According to HSE, Ge2Sn4SiC (Amm2) has a calculated band-gap energy of 0.00 eV. At the HSE level, Ba3Cl2IP3Sr3 (Cm) ((001) plane strained biaxially by -2.4%) shows a maximum first-shell bond length around chlorine of 3.521 Å and a perpendicular strain ε_⊥ along the (001) normal of 1.973 %. According to r²SCAN, RuPt2Cd (P4/mmm) has a basal-plane resistivity due to electron-phonon scattering at 300 K of 15.46 μΩ cm, a c-axis electron-phonon resistivity at 300 K of 38.72 μΩ cm, a dimensionless electron–phonon coupling λ_el-ph of 0.389 and an electron mean free path λ (300 K) of 6.419 nm. According to r²SCAN, Rh10NiPt (I4/mmm) has a cell volume per atom of 13.7 Å³/atom. According to DFT-LDA, Br4KNaTl2 (Cmmm) has a formation energy from the elements of -1.48 eV per atom. According to rMS-RPBEl, PtAg2Cu4 (I4/mmm) has a cell volume per atom of 15.1 Å³/atom. At the optPBE-vdW level, In3Al (Cmmm) shows a DOS within ~0.2 eV of E_F of 0.461 states/eV per atom. At the r²SCAN level, anti-CdI2-type CTa2 shows a basal-plane resistivity due to electron-phonon scattering at 300 K of 15.13 μΩ cm, a c-axis electron-phonon resistivity at 300 K of 12.00 μΩ cm, a dimensionless electron–phonon coupling λ_el-ph of 0.193 and an electron mean free path λ (300 K) of 17.55 nm. In experiments on it, the resistivity is 49 μΩ cm (293 K). According to GGA-PBEsol, KCaAs (P4/nmm) has an incompressibility of 24 GPa. At the r2SCAN+rVV10 level, Mo2PtS3Se3 (P3m1) shows a calculated density of 6.716 g/cm³, a mean nearest-neighbour distance of 2.452 Å, an a of 3.418 Å, a unit-cell parameter c of 17.60 Å and a ⟨d_NN⟩ (Mo site, 6-fold coordination) of 2.500 Å. At the GGA-PBEsol level, Au2Bi2CsK3 (Pm) (remark: doubtful) shows a mean electronic dielectric constant ε_∞ of 9.098 and a n_avg (long-wavelength limit, mean over directions) of 3.016. According to HSE, Lu3Sb2S (P-3m1) has a formation energy from the elements of -1.45 eV per atom. According to HSE, A15 Mo3Sn (Pm-3n) ((001) plane strained biaxially by -1%) has a lowest optical phonon frequency at Γ (imaginary shown as negative) of 107.3 cm⁻¹. According to rVV10, Nb2Se3Te (P3m1) has a formation energy from the elements of -0.69 eV per atom. According to PET-OMat-S (machine-learned potential), CNNbTa (Pmm2) (remark: without LO-TO splitting) has an ω_max(Γ) of 625 cm⁻¹. At the r²SCAN level, Ca4GeP (P4/mmm) shows a formation energy from the elements of -0.90 eV per atom. At the rVV10 level, Mo2NbReSe8 (Pmm2) shows an incompressibility of 49 GPa. At the OFR2 level, CaRh2Sc (P4/mmm) (remark: doubtful) shows a DOS within ~0.2 eV of E_F of 0.406 states/eV per atom and a Fermi-surface average of v_F of 6.295 10⁵ m/s. At the GGA-PBEsol level, AsGaIn2Sb2 (P3m1) ((0001) plane strained biaxially by -1.5%) (remark: without LO-TO splitting) shows an ω_max(Γ) of 217 cm⁻¹. At the GGA-PBEsol level, AsO6PSc2 (R3m) shows a mean electronic dielectric constant ε_∞ of 3.954, a n_avg (long-wavelength limit, mean over directions) of 1.988 and a birefringence (n_e − n_o) of -0.137. According to HSE06+BSE, CI2N2Sr2 (C2/m) (at the lattice parameters of Ba2CN2I2) has a binding energy of the lowest zero-momentum exciton of 1.071 eV, an energy of the lowest optically active exciton of 4.107 eV and a real part of the complex refractive index at 589 nm with excitonic effects of 2.069. At the r²SCAN level, NiPt3Si8 (Pm-3m) shows a calculated density of 7.876 g/cm³, a mean nearest-neighbour distance of 2.402 Å, an a of 5.679 Å, a mean interatomic distance between nickel and its 8 nearest neighbouring atoms of 2.373 Å and a mean interatomic distance between platinum and its 8 nearest neighbouring atoms of 2.489 Å. According to GGA-PBEsol, Cd4Co (I4/m) ((001) plane strained biaxially by +0.75%) has a perpendicular strain ε_⊥ along the (001) normal of -0.679 %. According to HSE, Ga2PSb (Cm) has a cell volume per atom of 24.3 Å³/atom.